Calculations on carbon dioxide (CO2) (Fm-3m) with GAM yield a density of states within about 0.4 eV of the Fermi level of 0.672 states/eV per atom.

With MACE-MPA-0 (machine-learned potential), we obtain for BaPdZn3 (Pm-3m) a volume of 24.6 Å³/atom.

With DFT (r2SCAN), we obtain for YScTi2V2Ir4 (C222) (-1.5% biaxial strain in the (001) plane) a lattice constant a of 5.831 Å, a lattice constant b of 10.18 Å, a lattice constant c of 6.030 Å, a density of 10.21 g/cm³, a mean distance to the nearest neighbour of 2.602 Å and a shortest distance from V to its first shell of neighbours of 2.456 Å.

With HSE12s, we obtain for MgScS2 (R-3m) a bulk modulus of 94 GPa.

Calculations on CmO2 (Fm-3m) (-1.5% biaxial strain in the (111) plane) with DFT (r2SCAN) yield a largest spin moment on one atom of 5.944 μB, an energy relative to the unstrained cell of 4.084 meV/atom and a mean in-plane stress, positive in tension of -3.350 GPa.

Calculations on NaGaTe2 (P-4m2) (+0.5% biaxial strain in the (001) plane) with hybrid DFT (HSE06) yield a calculated smallest direct gap of 1.191 eV, a median energy of the optical transitions of 5.328 eV, an energy relative to the unstrained cell of 0.212 meV/atom and a mean in-plane stress, positive in tension of 0.251 GPa.

Calculations on Pd4Cu3Ge (I4/mmm) (-1.2% biaxial strain in the (001) plane) with r2SCAN-L yield a density of states within about 0.2 eV of the Fermi level of 0.351 states/eV per atom.

With hybrid DFT (HSE06), we obtain for rock-salt CaO (Fm-3m) (-1.2% biaxial strain in the (110) plane) (remark: doubtful) a mean electron effective mass of 0.54 m_e. In the lab, unstrained CaO (phase not stated) shows an electron mass of 0.68 m_e (700 to 800 K, polaron, Hall mobility).

With DFT (r2SCAN), we obtain for TaSi3C2Ge2 (P-4m2) a formation energy of 0.16 eV/atom.

With PET-OMat-S (machine-learned potential), we obtain for Mn2Ag5Ga (P2/m) a formation energy of 0.12 eV/atom.

Calculations on Mg4PdPt2 (R-3m) with DFT (r2SCAN) yield a density of 8.065 g/cm³, a mean distance to the nearest neighbour of 2.676 Å, a lattice constant a of 4.452 Å, a lattice constant c of 21.37 Å and a mean distance from the Pt site to its 11 nearest neighbours of 2.813 Å.

With DFT (PBEsol), we obtain for TaAg (P4/nmm) (on the lattice of TaPd) a calculated band gap of 0.00 eV.